formula, case, method, remark, result
F atom loss from gaseous MoOF3 to form MoOF2, -, CCSD(T)//ωB97X-D3(BJ), not checked against measurements; some of this molecule's thresholds have a large triples correction, 0 K bond dissociation energy 4.60 eV
4H-SiC (P63mc) with N on 2.78% of the C sites (1.3×10²¹ cm⁻³), "periodic array of neutral dopants, site beside 4 Si (hexagonal), at the undoped r2SCAN lattice, site symmetry 3m, no spin-orbit coupling", TASK on r²SCAN geometries, "not checked against measurements; another form is close in energy, and other methods may prefer it", "change in VBM energy due to doping, with the host atom cores as reference -0.059 eV; spectral weight retained by the valence band edge 95 %; atom-projected weight of N at the valence band edge EV 0.6 %; conduction-band shift ΔEc relative to the undoped crystal, aligned at the host cores -0.062 eV; spectral weight retained by the conduction band edge 100 %; N character of the CBM 0.9 %"
Ge(110):Cl, "reaction SiCl2(g) + Cl* → SiCl3* (insertion in a surface bond) at a surface Ge atom, 1.36 nm² cell", HSE06-D3(BJ)//r²SCAN+rVV10, not checked against measurements; includes the strain of a crowded layer, "forward reaction barrier from the adsorbed state 0.50 eV; saddle-point energy relative to the separated reactants 0.07 eV; reverse barrier height Eb,rev 1.78 eV; energetic span δE, max(Ej − Ei) with state j after state i 0.50 eV"
third intermediate in the aqueous cleavage of the Si-O bond of SiF3-OSi(OH)3 (a cluster model of SiO2) by H2F3⁻, "3 further explicit waters, etchant at 1 mol/L, associative path; at this point: adduct", B3LYP-D4/C-PCM, -, Si–O(leaving group) distance 1.920 Å
"indium gallium oxide (amorphous, 1 In per 2 Ga)", "Ga atom (bonded to 4 O; to 5 O without the defect; 3.53 Å from the defect) at an O vacancy (charge 0; the missing O was bonded to 1 In and 2 Ga; nearest metals Ga at 1.6 Å, Ga at 1.8 Å, In at 2.2 Å, Ga at 3.2 Å and Ga at 3.5 Å)", DFT (r2SCAN), such values missed their lab check; a learned potential made the glass, NQCC C_Q for Ga-71 -27.0 MHz; electric-field-gradient (EFG) asymmetry η 0.46
wurtzite Al0.75Sc0.25N with 50% Ga on the cation sublattice, "stress-free, one quasi-random Ga24Sc12Al12N48 cell, single domain", DFT (r2SCAN), the same calculation in r2SCAN+rVV10 missed its lab check, "d33 9.3 pm/V; d31 -3.7 pm/V; d15 -2.9 pm/V; effective piezoelectric coefficient d33,f of a clamped film along c 5.97 pm/V"
"aqueous conversion of [Ru(C2H7NO)(H2O)4]²⁺ (octahedral, singlet, ligand bound by 1 alcohol OH and 1 amine N, protonated at coordinated alcohol O) to [Ru(C2H7NO)(H2O)5]²⁺ (octahedral, singlet, ligand bound by 1 amine N, protonated at alcohol O)", "balanced by liquid water; ligand, in any protonation state: ethanolamine", ωB97M-V/SMD//B3LYP-D4 with 12 explicit outer waters and a learned potential's vibrations, not checked against measurements; unsure by about 10 kJ/mol, standard Gibbs energy change at 25 °C 31.0 kJ/mol
the gas-phase dissociation TeMe(vinyl)⁻ (in loosely held pieces) → TeMe⁻ + C2H3, -, ωB97M-V//ωB97X-D3(BJ), not checked against measurements; the ion is at best metastable, energy change on dissociation at 0 K 0.77 eV
"1L MoS2, adsorbed chlorine at an areal density of 8.6 atoms/nm²", 1.40 nm² cell, r²SCAN+rVV10, "a rebuilt layer, which a real surface needn't reach", "mean net atomic charge (Bader) of added Cl with 1 Mo neighbours -0.42 e; mean bonded Cl-Mo interatomic distance, added Cl attached to 1 Mo 2.292 Å"
homogeneous gas reaction in which Ni(CH2CHCH2)2 and Al(CH3)3 swap ligands to yield Ni(CH2CHCH2)(CH3) and Al(CH2CHCH2)(CH3)2, -, ωB97X-D3(BJ), -, interatomic distance R(Ni-C) of the newly created bond in the first product 1.89 Å; Mayer bond order of the new Ni-C bond in the first product 0.93; Hirshfeld charge of Ni in the first product 0.18 e; d(Al–C) of the new bond in the second product 2.00 Å; Al–C Mayer bond order in the second product (new bond) 1.48; q_Hirshfeld(Al) in product 2 0.49 e
Σ5 (001) twist grain boundary in bcc Fe, -, DFT (r2SCAN), not checked against measurements; r2SCAN probably overstates its magnetism; the cut leaves faces that lie above the crystal's plain ones, ideal work of separation 3.80 J/m^2
added Ru atom in a-Si:H (H content 10 at.%), mean over cells' lowest sites, r²SCAN+rVV10 on r²SCAN geometries, not checked against measurements; a learned potential made the glass; an electronic state is unsure, E(0/-) - E_VBM 0.69 eV